At the Stillinger-Weber (force field) level, orthorhombic ordered HgSe0.5S0.5 (space group No. 65) shows an incompressibility of 57 GPa.
At the PBEsol level, orthorhombic CoMo2P (space group No. 38) shows an incompressibility of 272 GPa.